DFT results

Within PET-OMat-S (machine-learned potential), Ag$_{3}$Ni$_{2}$Zr (P6/mmm, #191) is found to have an elastic stiffness coefficient c$_{44}$ of 43.77 GPa, a Poisson's ratio ν$_{H}$ in the Hill approximation of 0.338, a speed of sound (longitudinal, polycrystalline) of 4.530 km s⁻¹, an isotropic aggregate V$_{S}$ of 2.240 km s⁻¹ and a Debye temperature from elastic constants of 291.7 K.